[DD-r2SCAN] hafnon (hafnium silicate), Fe-for-Hf substitution, spin-polarized, total moment 7 μB at charge state +1 and 6 μB at charge state 0, not the lowest-energy structure but a metastable one at charge state +1 (remark: the spin is unsure): configuration-coordinate difference ΔQ between the q = +1 and q = 0 equilibrium geometries = 3.12 amu^½ Å, largest atom displacement on changing charge state, +1/0 = 0.20 Å
[G0W0@ωB97X-D3(BJ)//ωB97X-D3(BJ)] gaseous AlBr3(PMe3), name: tribromo(trimethylphosphine)aluminium (remark: not checked against measurements): ionization energy of occupied level 8, counted from the highest, degenerate levels grouped = 15.4 eV, ionization energy of occupied level 9, counted from the highest, degenerate levels grouped = 16.0 eV, ionization energy of occupied level 10, counted from the highest, degenerate levels grouped = 16.5 eV, ionization energy of occupied level 11, counted from the highest, degenerate levels grouped = 19.1 eV, ionization energy of occupied level 12, counted from the highest, degenerate levels grouped = 23.2 eV, ionization energy of occupied level 13, counted from the highest, degenerate levels grouped = 23.6 eV
[rev-vdW-DF2] formation of AlCl2* and Cl* from AlCl3* on the Al/Ni-terminated NiAl(110) slab with CO preadsorbed at a surface density of 8.5 nm⁻², surface cell area 0.94 nm² (remark: this method missed its lab check on clean surfaces' barriers; the barrier may be too high, as the path starts above the reactants' lowest state; the saddle has no imaginary mode on a rigid slab; it binds differently on the clean surface): change in apparent activation energy relative to the clean surface, both measured from the gas phase = 1.12 eV
[HSE06 on r2SCAN geometries] amorphous In-Zn oxide (In:Zn = 1:3), H atom (neighbours Zn at 1.63 Å (which has 4 O); nearest O at 2.31 and 2.48 Å; H at 1.30 Å) at two interstitial H from a split H2 (charge 0; as one H on metal and a hydroxyl; the metals nearest to either H are Zn at 1.6 Å, Zn at 2.3 Å, Zn at 2.4 Å, Zn at 2.4 Å and Zn at 2.6 Å) (remark: such values missed their lab check, which had only other elements; a learned potential made the glass): ²H QCC (C_Q) = 0.055 MHz, η (EFG) = 0.56
[PBEsol on HSE06 geometries] monoclinic zirconia, Ir-for-Zr substitution, charge -2, spin 1/2, about C1 symmetry, nucleus: Ir with 4 O at 1.93 to 2.07 Å and 1 Zr at 2.83 Å, part of the defect and with the most spin (remark: transition-metal guests' couplings missed their lab check; this charge is never the stable one; much of the isotropic part may be the PAW potential's error; the PAW potential made test molecules' isotropic parts too large; the orbital term is left out, and may be large; the isotropic part lacks core polarization): ¹⁹³Ir isotropic hyperfine coupling constant A_iso = -28.0 MHz
[r2SCAN meta-GGA] near-interface V_O in the nitrided-SiO2-on-Si(001) system, 4.0 Å deep in the a-SiO2 layer measured from interface 1, bonded to 2 Si (remark: one site in one model; shallow levels aren't counted): most stable charge state over the full Si bandgap = 0.00 e
[r2SCAN meta-GGA] amorphous In-Ga-Zn oxide (In:Ga:Zn = 2:1:2), Zn atom (bonded to 5 O; 2.49 Å from the defect) at interstitial H (charge +1; as a hydroxyl; nearest metals Zn at 2.3 Å, Ga at 2.5 Å, Zn at 2.5 Å, In at 2.7 Å and Ga at 2.9 Å) (remark: not checked against measurements; a learned potential made the glass; without the cell's charged background, about 0.2 eV higher per unit of positive charge; with the core hole its sign may differ): initial-state Zn 1s core-level shift (CLS) from the mean Zn binding energy in the defect-free film = -0.19 eV, ΔE_B(Zn 1s, initial state) with respect to the same site in the defect-free cell = 0.05 eV
[r2SCAN+rVV10] Hf(NEtMe)4 adsorbed on hydroxylated wurtzite ZnO(0001), with 5.6 bridging OH per nm², molecular adsorbate, areal density 0.69 nm⁻² (remark: not checked against measurements; the slab has an unscreened polarization field; a bond of the surface opens): adsorbate binding energy E_b (more negative = stronger binding) = -2.87 eV
[PBE0-D3(BJ)/SMD//B3LYP-D4] aqueous Si–O cleavage of Si(OH)2F-OH by the H3PO4/H3O⁺ pair, associative reaction path, 1 M etchant as a preformed complex, 3 added explicit waters (remark: this method missed its lab check): ΔG‡ at 25 °C (maximum rise in G from the reactants or any prior minimum) = 48.7 kJ/mol, log10(k_Eyring/s⁻¹) per bond at 25 °C with 1 mol/L pre-associated etchant = 4.3
[HSE06 hybrid DFT] polar orthorhombic HfO2 (space group 29) with cation-site Pr at 18.8% and compensating O vacancies on 4.69% of the O sublattice, fully relaxed (zero stress), one Hf26Pr6O61 SQS realization, single ferroelectric domain, Voigt axes 1 ∥ long lattice vector and 3 ∥ P counted from fluorite (remark: not checked against measurements; the polar phase is strongly distorted): e33 = -0.77 C m⁻², e31 = -1.22 C m⁻², e32 = -0.63 C m⁻², e15 = 0.02 C m⁻², e24 = 0.32 C m⁻²
[DD-r2SCAN] AlN (aluminum nitride), Hf-for-Al substitution, total magnetic moment 0 μB for q = +1 and 1 μB for q = 0 (remark: such values missed their lab check): PL band width W(0 K) for hole capture by the 0 state = 0.59 eV
[HSE06 hybrid DFT] AlAs (aluminum arsenide), Cu-for-Al substitution, lowest-energy structure taken separately for each charge (remark: not checked against measurements): thermodynamic transition level ε(-1/-2) relative to the valence band maximum at a hydrostatic volumetric strain of -1.5% = 1.067 eV, thermodynamic transition level ε(-1/-2) relative to the valence band maximum at a hydrostatic volumetric strain of +1.5% = 1.043 eV, ε(-1/-2) − E_VBM at -2% (001) biaxial strain, lowest-energy orientation = 1.061 eV, ε(-1/-2) − E_VBM at +2% (001) biaxial strain, lowest-energy orientation = 1.025 eV, defect level E(-1/-2) − E_v in the most stable orientation, uniaxially stressed along [110] to -1% strain = 1.038 eV, defect level E(-1/-2) − E_v in the most stable orientation, uniaxially stressed along [110] to +1% strain = 1.049 eV